Simulation summary

formula	space group	theory	remark	mean electron mass [m_e]
monoclinic ordered Al0.5Ga0.5TaO4	Cm	r²SCAN	doubtful	1.37
monoclinic Y3CuO6	P2/m	GGA-PBEsol	doubtful	1.71
tetragonal ordered MgSe0.5Te0.5	P4/mmm	LAK	-	0.25
BiSb3S4Te2	Pm	r2SCAN+D3(BJ)	-	0.21
tetragonal LaZr2NbO8	I-4	r²SCAN	-	2.52
trigonal ordered Ba0.5Ca0.5LiP	P-3m1	GGA-PBEsol	-	0.45
trigonal Cs6OTe2	P-3m1	TASK	-	0.49
Mg4Bi2O	I4/mmm	r²SCAN	doubtful: the gap is so narrow that the bands may be inverted	0.23
monoclinic ScGa2Cu3O6	C2/m	r²SCAN	-	0.58
monoclinic ordered BeSiAs0.5P1.5	C2	SOGGA	-	0.32
monoclinic ZrSn2S2Se4	C2/m	optB86b-vdW	doubtful: the gap is so narrow that the bands may be inverted	0.89
tetragonal ordered AlP0.4As0.6	I-4m2	r2SCAN+D3(BJ)	doubtful	0.33
monoclinic Rb2NaInCl4	P2/m	r²SCAN	-	0.70
cubic TaIrSi	F-43m	WC	-	0.25
Sr2ZrPbO6	R3	r²SCAN	doubtful	0.47
monoclinic ordered Cd0.6Zn0.4Se0.2S0.2Te0.6	Cm	r²SCAN	-	0.11